First-principles data

The Ni 2p core level of BaNi2P4 (space group I4/mmm) (reference: NiAl, in space group 221) was studied in r2SCAN meta-GGA, where its binding energy from the Fermi level equals 852.84 eV, its binding energy shift equals 0.04 eV, its initial state part of the shift equals 0.15 eV and its screening part of the shift equals -0.10 eV.
Within HSE06 hybrid DFT, the Zr 3d5/2 core level of D023 ZrAl3 (space group I4/mmm) is found to have a binding energy from the Fermi level of 177.75 eV.
Within r2SCAN meta-GGA, the Ru 3d level in hexagonal MoRu3 (space group P-6m2, no. 187) (reference: ruthenium, in space group 194) is found to have a binding energy from the Fermi level of 279.80 eV, a binding energy shift of -0.20 eV, an initial state part of the shift of -0.21 eV and a screening part of the shift of 0.01 eV.
The Ni 2p level in monoclinic ordered NiGe0.5Si0.5 (space group P2_1/m, no. 11) (reference: NiAl, in space group 221) was studied in r2SCAN meta-GGA, where its binding energy from the Fermi level equals 853.33 eV, its binding energy shift equals 0.53 eV, its initial state part of the shift equals 0.53 eV and its screening part of the shift equals 0.00 eV.
The Co 2p level in CsCl-type ScCo (reference: CoTe2, in space group 164) was studied in r2SCAN meta-GGA, where its binding energy from the Fermi level equals 778.09 eV, its binding energy shift equals 0.03 eV, its initial state part of the shift equals 0.09 eV and its screening part of the shift equals -0.06 eV.
Within r2SCAN meta-GGA, the S 2p core level of AgMnIn4S8 (space group R3m) (reference: 2H-TaS2, in space group 194) is found to have a binding energy from the Fermi level of 160.89 eV, a binding energy shift of 0.08 eV, an initial state part of the shift of 0.11 eV and a screening part of the shift of -0.04 eV.
The Sr 3d level in KHg2-type SrAl2 (reference: strontium, in space group 225) was studied in r2SCAN meta-GGA, where its binding energy from the Fermi level equals 133.28 eV, its binding energy shift equals -0.92 eV, its initial state part of the shift equals -1.02 eV and its screening part of the shift equals 0.10 eV.
Within r2SCAN meta-GGA, the As 3d level in cubic ordered InSb0.25As0.75 (space group P-43m, no. 215) (reference: arsenic, in space group 166) is found to have a binding energy from the Fermi level of 40.19 eV, a binding energy shift of -1.51 eV, an initial state part of the shift of -1.45 eV and a screening part of the shift of -0.06 eV.